Calculated properties

Crystal & Symmetry & Case & Theory & Substitutional energy [eV] \\
\hline
RhZr$_{6}$Sb$_{2}$ & No. 157 & In atom occupying a Sb lattice site, 1 in 6 & r2SCAN & 1.5 \\